DFT results

H1 Li1 Se1 in Cc, [001] axis strained uniaxially by +1.6% | HSE06 hybrid DFT | longest H–X distance (X = first-shell neighbor): 1.468 angstrom | mean ε_trans: -0.430 %
Ca1 F1 H3 K2 in Immm, (001) biaxial strain, ε = +0.5% | HSE06 hybrid DFT | longest H–X distance (X = first-shell neighbor): 2.289 angstrom | out-of-plane strain ε⊥ for the (001) orientation: -0.273 %